Calculated properties

Crystal  Space group  System  Method  Cell volume per atom [Å³ per atom]
Ba2PtCuSb2  P-6m2  -1.5% biaxial strain in the (0001) plane  r2SCAN  29.1
NbO10Ta3  Cm, #8  +1.6% biaxial strain in the (001) plane  HSE06  14.0
La2Sn3Zn5  P-4m2, #115  -  HSE06  23.1
Ge2LaZn  P21/m, #11  -  PBEsol  20.8